We ran r2SCAN+U on popovite (Cu5O2(AsO4)2) (remark: without scattering by spins) and found that its lattice thermal conductivity along the a axis at 300 K from the Boltzmann transport equation with r2SCAN+U is 3.56 W/m-K, its b-axis κ_L at 300 K from the phonon BTE with r2SCAN+U is 2.54 W/m-K, its κ_ph ∥ c (300 K, BTE, r2SCAN with Hubbard U) is 2.61 W/m-K, its largest principal value of the r2SCAN+U BTE lattice thermal conductivity tensor at 300 K is 4.14 W/m-K and its r2SCAN+U BTE mean phonon thermal conductivity at 300 K neglecting phonon-isotope scattering is 2.78 W/m-K.
We ran r²SCAN on monoclinic BaPt2SnBi (P21/m) and found that its calculated E_gap is 0.00 eV.